DFT (r2SCAN) predicts that a neutral Pt-on-Cu antisite (next to 3 Al, 6 Cu and 3 Pt) in PtCu3Al (R3m) (35-atom cell) has an average outward displacement of the defect's nearest neighbors of 0.031 angstrom and a greatest distance moved by any host atom of 0.039 angstrom.

DFT-PBEsol predicts that a neutral vacancy on the Pu sublattice (V_{Pu}) (next to 6 S) in ordered PuSe0.25S0.75 (#221) (supercell of 32 atoms) has an average outward displacement of the defect's nearest neighbors of 0.048 angstrom and a greatest distance moved by any host atom of 0.048 angstrom.

DFT-PBEsol predicts that a neutral vacancy on the Zn sublattice (V_{Zn}) in Fe2IrZn (#65) (supercell of 32 atoms) has an average outward displacement of the defect's nearest neighbors of -0.040 angstrom and a greatest distance moved by any host atom of 0.085 angstrom.

DFT (r2SCAN) gives a neutral Ag-on-Mg antisite (Ag_{Mg}) in Ca4MgAg3 (#123) (supercell of 32 atoms) an average outward displacement of the defect's nearest neighbors of -0.012 angstrom and a greatest distance moved by any host atom of 0.124 angstrom.

DFT (r2SCAN) predicts that a neutral vacancy on the S sublattice (V_{S}) (site 3 of 3) in Pb8S5SeTe2 (#10) (supercell of 32 atoms) has an average outward displacement of the defect's nearest neighbors of -0.083 angstrom and a greatest distance moved by any host atom of 0.468 angstrom.

r2SCAN+D3(BJ) gives a neutral vacancy on the S sublattice (V_{S}) (site 1 of 6) in HfSnPtS6 (#156) (supercell of 36 atoms) an average outward displacement of the defect's nearest neighbors of 0.016 angstrom and a greatest distance moved by any host atom of 0.061 angstrom.

DFT (r2SCAN) gives a neutral vacancy on the Ga sublattice (V_{Ga}) (10-fold site) in MnFe6Ga6 (#71) (supercell of 26 atoms) an average outward displacement of the defect's nearest neighbors of -0.280 angstrom and a greatest distance moved by any host atom of 2.750 angstrom.

DFT (r2SCAN) predicts that a neutral vacancy on the Al sublattice (V_{Al}) (site 1 of 5) in ordered AlAs0.4Sb0.6 (#160) (supercell of 40 atoms) has an average outward displacement of the defect's nearest neighbors of -0.225 angstrom and a greatest distance moved by any host atom of 0.264 angstrom.

DFT (r2SCAN) gives a neutral vacancy on the Ti sublattice (V_{Ti}) in SrLaTi2O6 (#121) (supercell of 40 atoms) an average outward displacement of the defect's nearest neighbors of 0.136 angstrom and a greatest distance moved by any host atom of 0.372 angstrom.

DFT (r2SCAN) gives a neutral vacancy on the Zn sublattice (v_{Zn}) (next to 2 V and 10 Zn) in VZn7 (#225) (supercell of 32 atoms) an average outward displacement of the defect's nearest neighbors of -0.233 angstrom and a greatest distance moved by any host atom of 2.555 angstrom.

DFT (r2SCAN) gives a neutral vacancy on the Ti sublattice (V_{Ti}) in BaSrTiSe4 (#11) (supercell of 28 atoms) an average outward displacement of the defect's nearest neighbors of -0.438 angstrom and a greatest distance moved by any host atom of 0.799 angstrom.

DFT (r2SCAN) predicts that a neutral N-on-C antisite (N_{C}) (next to 2 Hf and 4 Ta) in Hf2Ta2C3N (#47) (supercell of 32 atoms) has an average outward displacement of the defect's nearest neighbors of 0.030 angstrom and a greatest distance moved by any host atom of 0.060 angstrom.

DFT (r2SCAN) gives a neutral vacancy on the Ni sublattice (V_{Ni}) in PdNi2Si2 (#127) (supercell of 30 atoms) an average outward displacement of the defect's nearest neighbors of -0.028 angstrom and a greatest distance moved by any host atom of 0.062 angstrom.

DFT (r2SCAN) predicts that a neutral vacancy on the Sb sublattice (V_{Sb}) in Hf2Zr3Sb3 (#193) (supercell of 32 atoms) has an average outward displacement of the defect's nearest neighbors of -0.112 angstrom and a greatest distance moved by any host atom of 0.416 angstrom.

DFT (r2SCAN) predicts that a neutral vacancy on the S sublattice (V_{S}) (site 4 of 4) in ordered Cd0.75Zn0.25S (#9) (supercell of 32 atoms) has an average outward displacement of the defect's nearest neighbors of -0.444 angstrom and a greatest distance moved by any host atom of 0.597 angstrom.

DFT (r2SCAN) gives a neutral Ag-on-Al antisite (Ag_{Al}) in La3AgAl3Ge2 (#157) (supercell of 27 atoms) an average outward displacement of the defect's nearest neighbors of 0.034 angstrom and a greatest distance moved by any host atom of 0.100 angstrom.